Computed values

crystal & theory & electron barrier from the first layer into the second [eV] & hole barrier from the first layer into the second [eV] & calculated first layer's gap [eV] & calculated second layer's gap [eV] \\
\hline
germanium/Si0.71875Ge0.28125 heterostructure grown on Ge(001) & HSE06 + SOC & -0.546 & 0.386 & 0.716 & 0.556 \\